We ran DFT-HSE06 on Mn_Si in 4H-carborundum [P63mc] (4H polytype, charge +1, spin 1, on the hexagonal site of Si, about C3v symmetry, nucleus: C with 4 Si at 1.87 to 1.90 Å, 3.61 Å from the atom with the most spin, mean of 3 alike) (remark: may be spin-contaminated) and found that its isotropic ¹³C hyperfine coupling a is 0.62 MHz, its axial ¹³C hyperfine coupling b (A∥ = a + 2b) is 0.56 MHz and its net spin on the atom (in its Voronoi cell) is 0.000 electrons.

When V_C–V_C in diamond (carbon) (charge 0, spin 1, about C2 symmetry, nucleus: C with 3 C at 1.50 to 1.51 Å, 2.64 Å from the atom with the most spin, mean of 2 alike) is calculated with DFT-HSE06 (remark: the ground state is unsure; may be spin-contaminated), the isotropic ¹³C hyperfine coupling a is -53.8 MHz, the axial ¹³C hyperfine coupling b (A∥ = a + 2b) is -17.7 MHz, the net spin on the atom (in its Voronoi cell) is -0.351 electrons, the net s spin on the atom (in its PAW sphere) is -0.022 electrons and the net p spin on the atom (in its PAW sphere) is -0.203 electrons.